Calculated properties

With N12, we obtain for the Ag₂CdGeS₄(100) surface in I4̄2m, no. 121 (13.9 Å thick film) (remark: doubtful: it includes the strain energy of another functional's geometry) a surface energy of 0.54 J/m2.